compound, space group, theory, E_form [eV/atom]
MgTaIrZn, F4̄3m, r2SCAN, -0.38
K₇Au₅O₂, Immm, r2SCAN, -0.69
Zr₃Ag₂Al₇, R3̄m, r2SCAN, -0.40
Tl₄CdV₅O₁₅Cl, P4, r2SCAN, -2.11
Tl₃Tm₃PaS₈, R3̄m, r²SCAN+rVV10, -1.75
Cs₃La₂Br₉, R3̄c, r²SCAN+rVV10, -2.19
Cu₆ZnAl₂, C2/c, r2SCAN, -0.14
Sr₂AgN, Cmcm, r2SCAN, -0.53
Na₃AgPu₂S₆, C2/m, r2SCAN, -1.51
TlNiGaO₄, Imma, r²SCAN+U, -1.36
tetragonal strontium chromite, P4/mmm, r²SCAN+U, -2.62
(H3O)Br·2H2O, P1, r²SCAN+rVV10, -0.96
C₁₂H₂₃NO₄, Cc, r²SCAN+rVV10, -0.37
Ca₂FePdN, P4/mmm, r2SCAN, -0.67
Ta5Mo4Co, P4/mmm, r2SCAN, -0.18
K₄Sm₃NpS₈, R3̄m, r²SCAN+rVV10, -2.12
Nd3Cu4Sn4, Immm, r2SCAN, -0.58
Ca₆Pd₂AuN, P2₁/c, r2SCAN, -0.67
Li₂SrPbO₄, I4̄2m, r2SCAN, -1.95
MgRhPt2, Cmmm, r2SCAN, -0.52
LiSnSbS4, Imma, r2SCAN, -0.62
V₅FeRu₆, Cmmm, r2SCAN, -0.28
BaBi(CO3)2, C2/c, r2SCAN, -1.82
SrCaSn₃, Cmcm, r2SCAN, -0.59
Li6MnS4, P42/nmc, r2SCAN, -1.43
La2PtGa3, Fmmm, r2SCAN, -0.93
LaMn₈P₅, Pmmn, r2SCAN, -0.68
C16H20NiO10, P-1, r²SCAN+rVV10, -0.53
AgAl, P2₁/m, r2SCAN, -0.02
Sc₅Ru₄Sn, P4/mmm, r2SCAN, -0.62
LaIn₂Ge, P4/mmm, r2SCAN, -0.54
La2TaPt3Si4, P-4m2, r2SCAN, -1.05